First-principles data

amorphous indium gallium zinc oxide with an atomic ratio of In:Ga:Zn = 5:1:6, Zn atom (bonded to 4 O; 3.40 Å from the defect) at interstitial H (charge -1; as H on metal; nearest metals Ga at 1.6 Å, Ga at 2.4 Å, Zn at 2.4 Å, Zn at 2.9 Å and In at 3.2 Å) / r²SCAN (remark: such values missed their lab check; a learned potential made the glass; usually not the lowest form at this charge) / zinc-67 quadrupolar coupling C_Q: 12.3 MHz / quadrupolar asymmetry: 0.21
gas-phase dissociative ionization e⁻ + YHEt2 → YHEt + C2H5⁺ + 2 e⁻ / B2GP-PLYP-D3(BJ)//ωB97X-D3(BJ) (remark: not checked against measurements) / thermochemical threshold Eth(0 K): 10.87 eV
amorphous indium gallium zinc oxide with an atomic ratio of In:Ga:Zn = 1:2:1, H atom (neighbours Ga at 1.58 Å (which has 3 O); nearest O at 2.69 and 2.72 Å) at an O vacancy holding one H (charge 0; as H on metal; the missing O was bonded to 3 In and 1 Ga; nearest metals Ga at 2.2 Å, In at 2.4 Å, In at 2.5 Å, In at 2.6 Å and Zn at 3.1 Å) / LAK on r2SCAN geometries (remark: a learned potential made the glass; it may ionize in a larger cell; this form is never the stable one in HSE06) / site-projected s spin magnetisation (PAW sphere): 0.005 electrons
a 2-atom Ti cluster on monolayer MoS2, lowest form found, unreacted with the surface / rev-vdW-DF2 (remark: the same calculation in r2SCAN+rVV10 missed its lab check; rests on an intact structure that is metastable against reacting with the surface) / binding energy per atom relative to isolated adatoms (positive = bound): 0.64 eV / binding energy of one atom to the rest of the adsorbed cluster, relative to an isolated adatom (positive if bound): 1.28 eV / formation energy per metal atom (reference: bulk metal): 2.02 eV / mean adsorption energy per atom relative to free atoms (positive = exothermic): 3.36 eV
isolated system of one neutral helium atom and one neutral antimony atom, lowest state found, E(AB) − E(A) − E(B) / scalar-relativistic PBE0 (remark: not checked against measurements) / interaction energy ΔE_int at 0.35 Å: 615.1 eV / interaction energy ΔE_int at 0.4 Å: 436.9 eV / interaction energy ΔE_int at 0.45 Å: 319.9 eV / interaction energy ΔE_int at 0.5 Å: 240.9 eV / interaction energy ΔE_int at 0.6 Å: 145.5 eV / interaction energy ΔE_int at 0.7 Å: 91.54 eV
(101)-oriented alpha-cristobalite SiO2 with 4.9 Q3 Si-OH surface sites per nm², gain peak (mostly the O-H stretch of OH bonded to Si) in the infrared difference spectrum (after less before, reacting groups only, field normal to the surface, 20 cm-1 line width) of the step O-HfCl3* + N2H4 → O-HfCl2(NHNH2)* + HCl (earlier: HfCl4 binds at O-H and loses Cl as HCl), 1.6 nm² supercell / r2SCAN+rVV10 (remark: such values missed their lab check in r2SCAN+rVV10; the product may have lower forms) / harmonic frequency: 3826 cm⁻¹
otherwise hydrogen-covered germanium (110) face, band of the Ge-S stretch of SH bonded to Ge (one mode per cell) at the reacting site after the step H2S(g) → SH* + H* (at two bonded surface atoms (bare Ge and bare Ge)), 1.4 nm² supercell / rev-vdW-DF2 (remark: the product may have lower forms) / harmonic frequency: 348 cm⁻¹
low-density amorphous structure of InGaZnO4 at 5.53 grams per cubic centimetre, O atom (bonded to 1 In and 2 Ga; 2.77 Å from the defect) at an O vacancy (charge +2; the missing O was bonded to 1 In, 2 Ga and 1 Zn; nearest metals Ga at 2.1 Å, Ga at 2.2 Å, In at 2.5 Å, Zn at 2.8 Å and Ga at 3.7 Å) / r²SCAN (remark: not checked against measurements; a learned potential made the glass; without the cell's charged background, about 0.2 eV higher per unit of positive charge; with the core hole its sign may differ) / initial-state oxygen 1s core-electron binding energy minus its mean value in the film without defects: 0.20 eV / change in the atom's initial-state O 1s binding energy on introducing the defect: -0.01 eV